{"compound": "a-HfO₂ with a surface OH coverage of 6.7 per nm²", "system": "reaction [C4H9S]* + HfCp2Me2 → Me* + [C4H9S]Hf(C5H5)2Me (HfCp2Me2 = bis(cyclopentadienyl)dimethylhafnium) at a full inhibitor layer of butanethiol (bound by BuSH + OH* → C4H9S* + H2O; 3.3 per nm²), less one molecule per cell,, in-plane cell area 1.19 nm²", "method": "r²SCAN+rVV10", "remark": "an unconfirmed saddle; one patch of a glass that a learned potential made", "Bader charge of the reacting S atom at the transition state [e]": -0.68, "Bader charge of the reacting C atom at the transition state [e]": -0.56}